- reaction MoH2Cp2* + H* → MoH2(Cp)* + CpH* on Mo(110) precovered with 4.6 H per nm², 1.75 nm² surface supercell: harmonic transition-state theory on RPBE//rev-vdW-DF2 (remark: an adsorbate's ring lies on the surface, and has nearly left its metal; the barrier may be too low, as DFT didn't follow the whole path; DFT didn't follow the whole path; may be too fast, as any rise to the separated fragments isn't counted) log10 of the forward rate constant in s⁻¹ (200 °C, per site at unit coverages) 0.8, log10 of the forward rate constant in s⁻¹ (300 °C, per site at unit coverages) 2.9
- reaction Si2Cl6* → 2 SiCl3* on Si-terminated PtSi(011) (axes b < a < c) precovered with 17.7 Pt per nm², 1.58 nm² surface supercell: harmonic transition-state theory on RPBE//rev-vdW-DF2 (remark: a lower path, on which other bonds change too, may exist; only an estimate, as no saddle converged; may be too fast, as any rise to the separated fragments isn't counted; the reactant is unbound in this method, so this means little) log10 of the forward rate constant in s⁻¹ (200 °C) 3.0, log10 of the forward rate constant in s⁻¹ (300 °C) 4.8, log10 of the forward rate constant in s⁻¹ (400 °C) 6.0
- WCl6* → WCl5* + Cl* on tetragonal WSi2(112), Si-terminated, 4.8 CH3 nm⁻² precoverage, 1.24 nm² surface supercell: harmonic transition-state theory on RPBE//rev-vdW-DF2 (remark: includes a transfer of charge that depends on the cell, and is probably overstated; the barrier may be too high, as the path starts above the reactants' lowest state; the layer rearranges into a higher form than its reference, and a lower one may exist; the reactant is unbound in this method, so this means little) log10 of the forward rate constant in s⁻¹ (200 °C) 5.1, log10 of the forward rate constant in s⁻¹ (300 °C) 6.4, log10 of the forward rate constant in s⁻¹ (400 °C) 7.3
- elementary step HCOOH* → CHOH* + O* on the Ru(0001) surface precovered by 1.3 chd nm⁻², 1.59 nm² cell, chd: 1,3-cyclohexadiene: harmonic transition-state theory on r²SCAN+rVV10//rev-vdW-DF2 (remark: the same calculation in rev-vdW-DF2 missed its lab check on clean surfaces' barriers; the search may have missed a lower arrangement of the layer) log10 of the forward rate constant in s⁻¹ (200 °C) 5.1, log10 of the forward rate constant in s⁻¹ (300 °C) 6.3, log10 of the forward rate constant in s⁻¹ (400 °C) 7.2
- the reaction SiI2N(CH3)2* → SiIN(CH3)2* + I* on Sc/Si-terminated ScSi(010) (axes c < a < b): harmonic transition-state theory on rev-vdW-DF2 (remark: this method missed its lab check on barriers; the saddle is mainly another motion than the bond's breaking; a reactant or product has no intact minimum) log10 of the forward rate constant in s⁻¹ (200 °C) 11.7, log10 of the forward rate constant in s⁻¹ (300 °C) 11.8, log10 of the forward rate constant in s⁻¹ (400 °C) 11.9
- elementary step CH3CH2CH2CH2* + * → CH3CH2CHCH2* + H* on Rh(100): harmonic transition-state theory on optB88-vdW//rev-vdW-DF2 (remark: the same calculation in rev-vdW-DF2 missed its lab check on barriers) log10 of the forward rate constant in s⁻¹ (200 °C) 11.1, log10 of the forward rate constant in s⁻¹ (300 °C) 11.4, log10 of the forward rate constant in s⁻¹ (400 °C) 11.6, log10 of the backward rate constant in s⁻¹ (300 °C, per site at unit coverages) 7.0
- reaction H2* + F* → HF* + H* on Ru/Si-terminated CsCl-type RuSi(110) precovered with 15.4 F per nm², 0.97 nm² surface supercell: harmonic transition-state theory on RPBE//rev-vdW-DF2 (remark: the surface itself rearranges; the layer rearranges into a lower form than its reference; an adsorbed state may be short-lived; the layer has a lower arrangement that the search missed; the search may have missed a lower arrangement of the layer; may include a further rebuilding of the surface; the layer is metastable) log10 of the forward rate constant in s⁻¹ (200 °C, per site at unit coverages) 12.2, log10 of the forward rate constant in s⁻¹ (300 °C, per site at unit coverages) 12.3, log10 of the forward rate constant in s⁻¹ (400 °C, per site at unit coverages) 12.4, log10 of the backward rate constant in s⁻¹ (300 °C, per site at unit coverages) -1.0
- O transfer from adsorbed HCOOH to the surface, leaving adsorbed CHOH, on Ir(111) already bearing 1.9 MeCp ligands per square nanometer, 1.61 nm² surface supercell: harmonic transition-state theory on rev-vdW-DF2 (remark: this method missed its lab check on clean surfaces' barriers) log10 of the forward rate constant in s⁻¹ (200 °C) 4.2, log10 of the forward rate constant in s⁻¹ (300 °C) 5.6, log10 of the forward rate constant in s⁻¹ (400 °C) 6.5, log10 of the backward rate constant in s⁻¹ (300 °C, per site at unit coverages) 7.2